Computed values

formula & space group & method & remark & E_hull (compound itself excluded from the hull) [meV atom⁻¹] \\
\hline
L12 Pt3Ag & Pm-3m & r²SCAN+rVV10 & with spin-orbit coupling & 59 \\
Zr₂Au₃ & P4/nmm, no. 129 & r²SCAN+rVV10 & with spin-orbit coupling & 40 \\